First-principles data

ScInAlGaN4 (space group Pm, #6) / PBE / largest normal-mode wavenumber at the simulation cell's Brillouin-zone center 665.2 cm-1 / E_mix (ref. ScInGa2N4 and ScInAl2N4, both Pm) -1.150 meV atom⁻¹
PbSb2O6 (space group P-31m) / PBE / largest normal-mode wavenumber at the simulation cell's Brillouin-zone center 621.0 cm-1
xenotime YPO4 / PBEsol / largest normal-mode wavenumber at the simulation cell's Brillouin-zone center 1031 cm-1
ZnHgSTe (space group R3m, #160) / Stillinger-Weber (force field) / largest normal-mode wavenumber at the simulation cell's Brillouin-zone center 400.0 cm-1
BaSrHfPbO6 (space group Pmmm) / MACE-MPA-0 (machine-learned potential) / largest normal-mode wavenumber at the simulation cell's Brillouin-zone center 707.1 cm-1
Sr2HfTiO6 (space group Fm-3m, #225) / PBEsol / largest normal-mode wavenumber at the simulation cell's Brillouin-zone center 855.3 cm-1
Sc3AlInN5 (space group Cm) / SevenNet-0 (machine-learned potential) / largest normal-mode wavenumber at the simulation cell's Brillouin-zone center 590.4 cm-1 / E_mix (ref. Sc3In2N5 and Sc3Al2N5, both C2/m) 15.62 meV atom⁻¹
SnPb3SeS3 (space group Pm-3m, #221) / LDA / largest normal-mode wavenumber at the simulation cell's Brillouin-zone center 127.2 cm-1
AlBPN (space group I212121, #24) / PBEsol / largest normal-mode wavenumber at the simulation cell's Brillouin-zone center 901.0 cm-1 / E_mix (ref. AlBN2 and AlBP2, both P-4m2) 175.6 meV atom⁻¹
Y3LuAl2O9 (space group P31m, #157) / MACE-MPA-0 (machine-learned potential) / largest normal-mode wavenumber at the simulation cell's Brillouin-zone center 693.7 cm-1
Tl2Ga2TeSe3 (space group Fmm2, #42) / SevenNet-l3i5 (machine-learned potential) / largest normal-mode wavenumber at the simulation cell's Brillouin-zone center 244.6 cm-1 / E_mix (ref. TlGaTe2 and TlGaSe2, both I4/mcm) 2.999 meV atom⁻¹
Al2B2PN3 (space group Fmm2) / PET-OMat-S (machine-learned potential) / largest normal-mode wavenumber at the simulation cell's Brillouin-zone center 852.2 cm-1
Ca3Hg3AsP2 (space group P-62m, #189) / PET-MAD-S 1.6 (machine-learned potential) / largest normal-mode wavenumber at the simulation cell's Brillouin-zone center 192.2 cm-1
Cd3S2Te (space group I-4m2) / PBE / largest normal-mode wavenumber at the simulation cell's Brillouin-zone center 258.2 cm-1
Sn3Si (space group P-4m2, #115) / PBEsol / largest normal-mode wavenumber at the simulation cell's Brillouin-zone center 314.5 cm-1 / alloy formation energy referenced to the Fd-3m phases of silicon and tin 108.4 meV atom⁻¹
Mg2CdS3 (space group Cmc21, #36) / PBEsol / largest normal-mode wavenumber at the simulation cell's Brillouin-zone center 347.6 cm-1 / E_mix (ref. CdS and MgS, both P63mc) 0.375 meV atom⁻¹